Compound, Space group, Theory, Result
AuCs5O2Po, P4/mmm, DFT-HSE06, computed bandgap 2.1 eV
FeN3Sr3, P6_3/m, DFT-r2SCAN, ħω_p 0.45 eV; square root of the mean-square Fermi velocity 2.55 ×10⁵ m/s; ρλ 800 ×10⁻¹⁶ Ω m²; lowest Drude plasma frequency 0.22 eV; maximum plasma frequency 0.52 eV; electrical resistivity times electron mean free path (ρ·λ) for transport along the best axis 627 ×10⁻¹⁶ Ω m²
C2N3Sc8, C2/m, DFT-r2SCAN, elastic stiffness constant C11 275 GPa; elastic stiffness constant C12 66.0 GPa; elastic stiffness constant C13 49.2 GPa; elastic stiffness constant C22 269 GPa; elastic stiffness constant C23 50.9 GPa; elastic stiffness constant C33 244 GPa
Al2Au4Mn, I4/mmm, DFT-r2SCAN, D(E_F) with spin-orbit interaction 0.31 per eV per atom
CaFeGe2O6, P2_1/c, r2SCAN+U, V/N 12 Å³ per atom
CMg23Pr6, Fm-3m, DFT-r2SCAN, Pr 5d electron count per atom (filled states) 2.7; mean energy of the filled praseodymium 5d states measured from the Fermi level -1.23 eV; C 2p electron count per atom (filled states) 3.2; mean energy of the filled carbon 2p states measured from the Fermi level -1.81 eV
AgCa2Cu4Ga3, P-4m2, DFT-r2SCAN, EFG V_zz (Ca) 0.57 ×10²¹ V/m²; η of the EFG at Ca 0.31; Ca quadrupolar coupling constant C_Q (absolute value) 0.567 MHz; position of the highest-frequency peak in the calcium NQR spectrum 0.120 MHz; EFG V_zz (Ag) 3.50 ×10²¹ V/m²; η of the EFG at Ag 0.00
Gd[B(OH)4](SO4)·2H2O, P2_1/m, DFT-HSE06, computed direct band gap 7.57 eV
AsLa4NSe2, P2/m, r2SCAN+rVV10, Bader volume averaged over La sites 22.6 Å³; Bader volume averaged over As sites 31.8 Å³; Bader volume averaged over N sites 19.7 Å³; Bader volume averaged over Se sites 32.8 Å³
Cu2FeRh2, R-3m, DFT-r2SCAN, interband part of Im ε(ω) at a photon energy of 3 eV 15; interband part of Im ε(ω) at a photon energy of 5 eV 6.3
As2PdY, P4/nmm, DFT-r2SCAN, ħω_p 4.35 eV; square root of the mean-square Fermi velocity 4.45 ×10⁵ m/s; ρλ 13.5 ×10⁻¹⁶ Ω m²; lowest Drude plasma frequency 2.91 eV; maximum plasma frequency 4.91 eV; electrical resistivity times electron mean free path (ρ·λ) for transport along the best axis 10.8 ×10⁻¹⁶ Ω m²
AgBaGaMg2, I4mm, DFT-r2SCAN, Ba 5p electron count per atom (filled states) 6.0; mean energy of the filled barium 5p states measured from the Fermi level -13.80 eV; Ag 4d electron count per atom (filled states) 9.9; mean energy of the filled silver 4d states measured from the Fermi level -5.02 eV; Ga 4s electron count per atom (filled states) 1.7; mean energy of the filled gallium 4s states measured from the Fermi level -5.89 eV